Simulation summary

We ran optB88-vdW//rev-vdW-DF2 on SiH2CH3 adsorbed on the Cl-precovered (8.0 nm⁻²), Si-terminated (112) surface of tetragonal WSi2 (1.24 nm² cell) (remark: the same calculation in rev-vdW-DF2 missed its lab check on clean surfaces; the surface itself rearranges; the layer rearranges into a higher form than its reference, and a lower one may exist; the layer has a lower arrangement that the search missed; may include a further rebuilding of the surface) and found that its formation energy (against CH4(g), SiH4(g) and H2(g)) is -0.04 eV.
We ran harmonic transition-state theory on RPBE//rev-vdW-DF2 on the step 1,3-cyclohexadiene* → cyclo[CH2CHCHCHCHCH]* + H* on Mo(110) bearing a precoverage of 3.6 PF3 per nm² (1.12 nm² cell, chd: 1,3-cyclohexadiene) (remark: may be too fast, as any rise to the separated fragments isn't counted) and found that its log10 of the forward rate constant in s⁻¹ (200 °C) is 9.6, its log10 of the forward rate constant in s⁻¹ (300 °C) is 10.3 and its log10 of the forward rate constant in s⁻¹ (400 °C) is 10.8.
When a Si dangling bond back-bonded to three C atoms near the SiO2/4H-SiC(11-20) interface (0.8 Å into the 4H-SiC from interface 1, total charge +1, reaction: Si-H + H on an anion → bare Si + H2) is calculated with HSE06 hybrid DFT (remark: one path at one site in one model; the H2 is bound to the site; this method missed its lab check), the forward barrier is 0.94 eV, the reverse barrier is 0.10 eV and the reaction energy (final less initial state) is 0.84 eV.
When the protonolysis reaction BBr(OH)2(g) + H2O(g) → B(OH)3(g) + HBr(g) is calculated with CCSD(T)//ωB97X-D3(BJ), the reaction enthalpy at 298 K is -51.6 kJ/mol.
When the reaction Hf(NH2)CpCl2* → Hf(NH2)Cl2* + (Cp)* on Hf/N-terminated HfN(100) is calculated with RPBE//rev-vdW-DF2 (remark: close to its periodic image, so may depend on the cell's size), the activation barrier from the adsorbed reactant is 1.07 eV.
When a Se vacancy defect (Vac_{Se}) in cubic ZnSe (net spin 0 μB at charge +2 and 1 μB at charge +1) is calculated with r2SCAN meta-GGA (remark: one charge is never the lowest (negative U); one vibration describes it poorly; from an extrapolated curve; such barriers missed their lab check, and real ones can be far lower), the classical capture barrier from the configuration-coordinate curves (electron capture at charge +2) is 0.06 eV, the Marcus capture barrier (electron capture at charge +2) is 0.08 eV and the Marcus capture barrier (hole capture at charge +1) is 0.10 eV.
We ran DFT (PBEsol) on the band of the bend of OH bonded to Ga (the lower in wavenumber of 2 such; one mode per cell) at the reacting site before the step O-H* + MoO2Cl2 → O-MoO2Cl* + HCl on a-InGaZnO4 with 6.9 surface OH sites per nm² (1.2 nm² cell) (remark: such values missed their lab check in r2SCAN+rVV10; one small patch, and a learned potential made the glass) and found that its harmonic wavenumber is 813 cm-1.
When Rh diffusion via vacancies in W (Pm-3n, no. 223) (on W's site, paired with a vacancy of W) is calculated with PBEsol on r2SCAN geometries (remark: not checked against measurements), the migration barrier (in all three dimensions) is 3.20 eV, the top of the highest hop in which the guest moves (above the lowest guest-vacancy pair) is 2.91 eV and the solute-vacancy binding energy (positive if they attract) is 0.23 eV.
When Ru(chd)(CO)3 adsorbed on Al-terminated RuAl(100) precovered with 22.3 Ru per nm² (1.61 nm² cell, chd: 1,3-cyclohexadiene) is calculated with rev-vdW-DF2 (remark: the surface itself rearranges; the layer rearranges into a higher form than its reference, and a lower one may exist; an adsorbate's ring lies on the surface, and has nearly left its metal; it may split as it lands; the search may have missed a lower arrangement of the layer), the net Bader charge on the adsorbate is -1.33 e, the work function change on adsorption is -0.15 eV and the highest harmonic wavenumber of the adsorbate is 2993 cm-1.
We ran r2SCAN+rVV10 on one CH4 molecule in GeSe2 glass (at one cell's bottleneck, centred 1.84 Å from the nearest atom of the undisturbed glass, closest contact H to Se 2.52 Å, at the transition state) (remark: a learned potential made the glass; the gas only turns or shifts at the saddle; the barrier is only a lower bound for its path; a lower path may be missing) and found that its harmonic wavenumber of the guest with the glass held still (13th highest mode) is 200 cm-1 and its harmonic wavenumber of the guest with the glass held still (14th highest mode) is 110 cm-1.
We ran PBEsol ΔSCF on r2SCAN+rVV10 geometries on a Cl atom (in Cl3Si; bonded to Si) of reacted SiCl4 (split into Cl3Si (on O and Ti) and Cl (on Ti)) on bare (101) surface of anatase TiO2 (coverage 0.86 per nm²) (remark: not checked against measurements; other products may be lower) and found that its core-level Cl 2p3/2 binding-energy shift (relative to Cl bonded to Si in gaseous SiCl4) is -1.22 eV.
When a single W atom adsorbed on a pseudomorphic Ru bilayer on Ir(111) is calculated with RPBE (remark: the same calculation in r2SCAN+rVV10 missed its lab check on metal adatoms; the added element's arrangement is assumed), the adsorption energy from the free atom (negative if bound) is -6.304 eV.
We ran rev-vdW-DF2//r2SCAN+rVV10 on the reaction Sn(NH3)2* + 4 F* → Sn vacancy + SnF4(NH3)2(g) at a top Sn atom (originally bonded to 6 F) on SnF4(001) (1.65 nm² cell) (remark: not checked against measurements) and found that its desorption energy of the etch product is 3.73 eV.
When wurtzite-type GaN with lithium substituted on 8.33% and zirconium on 16.7% of the cation sites (stress-free, one quasi-random Ga36Zr8Li4N48 cell) is calculated with DFT-LDA (remark: not checked against measurements), the lattice constant a is 3.239 Å and the lattice constant c is 5.133 Å.
We ran r2SCAN molecular dynamics on one impact of a neutral 25 eV Xe atom on pristine (-111) facet of m-HfO2 (incident along the normal, aimed at a point 0.1 Å from the highest Hf atom, on a line that passes 1.69 Å from O at the top and 0.10 Å from Hf 0.9 Å below the top, slab at 0 K, depths below the host's highest atom, negative above it) (remark: one trajectory, not a mean) and found that its distance from the projectile to its nearest atom (at 73.1 fs) is 2.41 Å, its distance from the projectile to its nearest atom (at 107.8 fs) is 3.01 Å, its distance from the projectile to its nearest atom (at 140.1 fs) is 3.31 Å and its distance from the projectile to its nearest atom (at 171.7 fs) is 3.74 Å.
When a F–vacancy defect pair (F_{O}–Vac_{O}) in zircon-type ZrSiO4 (charge -1) is calculated with r2SCAN meta-GGA, the Bader charge of O (mean over 2 atoms 3.8 Å from the defect's centre) is -1.48 e, the Bader charge of O (mean over 3 atoms 4.0 Å from the defect's centre) is -1.49 e, the Bader charge of O (mean over 2 atoms 4.1 Å from the defect's centre) is -1.50 e, the Bader charge of O (one atom 5.3 Å from the defect's centre) is -1.49 e, the Bader charge of O (one atom 5.4 Å from the defect's centre) is -1.49 e and the Bader charge of O (one atom 5.9 Å from the defect's centre) is -1.46 e.
We ran HSE06 on r2SCAN geometries on an H atom (neighbours Ga at 1.62 Å (which has 3 O), Zn at 1.77 Å (3 O); nearest O at 2.66 and 2.70 Å) at an O vacancy holding one H (charge +1; as H on metal; the missing O was bonded to 1 Ga and 3 Zn; nearest metals Ga at 1.7 Å, Zn at 2.0 Å, Zn at 2.1 Å, Zn at 2.6 Å and Zn at 3.4 Å) in amorphous In-Ga-Zn-O (In:Ga:Zn = 1:3:6) (remark: such values missed their lab check, which had only other elements; a learned potential made the glass) and found that its quadrupole coupling C_Q of ²H is 0.073 MHz and its field-gradient asymmetry η is 0.33.
We ran LAK on r2SCAN geometries on an O atom (bonded to 3 In; 3.48 Å from the defect) at an O vacancy holding one H (charge -1; as H on metal; the missing O was bonded to 1 In, 1 Ga and 1 Zn; nearest metals Ga at 1.5 Å, In at 1.9 Å, Zn at 2.4 Å, Ga at 3.4 Å and Ga at 3.6 Å) in amorphous In-Ga-Zn-O (In:Ga:Zn = 2:1:1) (remark: such values missed their lab check; a learned potential made the glass; it may ionize in a larger cell; metals trap two of the electrons, and in HSE06 such forms are almost never as stable as charge +1) and found that its quadrupole coupling C_Q of ¹⁷O is 3.31 MHz.
When the aqueous cleavage of the Al-N bond of AlF2(H2O)-NHAl(OH)2(H2O) (a cluster model of AlN) by OH⁻ (3 further explicit waters, etchant at 1 mol/L, hydrolysis) is calculated with ωB97M-V/SMD//B3LYP-D4 (remark: this method missed its lab check; the change with temperature is unreliable; the metal has fewer neighbors than in many solids, so may react far more easily than its film; the metal may hold too few waters; ωB97M-V's barriers on metals are below measured ones; forms with a further bridge, which can be much lower, were left out), the Gibbs energy barrier at 80 °C (largest rise from the reactants or any minimum reached first) is 39.0 kJ/mol and the log10 of the Eyring rate per bond in s⁻¹ (80 °C, 1 mol/L of etchant) is 7.1.
We ran harmonic transition-state theory on rev-vdW-DF2 on the reaction RhCp(CO)2* + O* → Rh(CO)2* + cyclo[CH(O)CHCHCHCH]* on Rh(100) (remark: this method missed its lab check on barriers; an adsorbate's ring lies on the surface, and has nearly left its metal; the path's real top is probably higher; only an estimate, as no saddle converged) and found that its log10 of the forward rate constant in s⁻¹ (200 °C, per site at unit coverages) is 0.2, its log10 of the forward rate constant in s⁻¹ (300 °C, per site at unit coverages) is 2.3 and its log10 of the forward rate constant in s⁻¹ (400 °C, per site at unit coverages) is 3.8.
When adsorbed Ru(acac)2(CO)2 → adsorbed Ru(acac)(CO)2 + adsorbed acac on Ru(10-15) pre-covered by O at 5.9 nm⁻² (1.69 nm² cell, acac: acetylacetonate) is calculated with rev-vdW-DF2 (remark: the layer rearranges into a higher form than its reference, and a lower one may exist; the search may have missed a lower arrangement of the layer; DFT didn't follow the whole path), the Ru-O distance in the transition state (breaking bond) is 2.15 Å, the magnitude of the transition state's imaginary frequency (rigid slab) is 157 cm-1, the net Bader charge on the adsorbate in the transition state is -0.89 e and the zero-point correction to the forward barrier is -0.07 eV.
We ran binary-encounter-Bethe (BEB) theory on G0W0 levels//ωB97X-D3(BJ) on gaseous InBr3(py) (name: tribromo(pyridine)indium) (remark: not checked against measurements) and found that its total electron-impact ionization cross section at 100 eV is 28.3 Å², its total electron-impact ionization cross section at 200 eV is 22.1 Å², its total electron-impact ionization cross section at 500 eV is 12.9 Å² and its total electron-impact ionization cross section at 1000 eV is 7.81 Å².
When an O atom (neighbours Ga at 1.93 Å (which has 5 O), In at 2.12 Å (6 O), In at 2.23 Å (6 O), In at 2.26 Å (6 O)) in a-In-Ga-O (cation ratio In:Ga = 2:1) (defect-free, quenched sample 3) is calculated with HSE06 ΔSCF on r2SCAN geometries (remark: not checked against measurements; a learned potential made the glass), the core-level O 1s binding-energy shift (relative to its element's mean in the defect-free film) is 0.11 eV.
When the band of the antisymmetric Al-N stretch of N bonded to three Al and Hf (the 3rd highest in wavenumber of 3 such; one mode per cell) at the reacting site after the step Hf(NMe2)4 → Hf(NMe2)3* + NMe2* on pristine AlN(10-10) (0.9 nm² cell) is calculated with rev-vdW-DF2 (remark: the product may have lower forms), the mean length of the stretching bonds is 1.925 Å.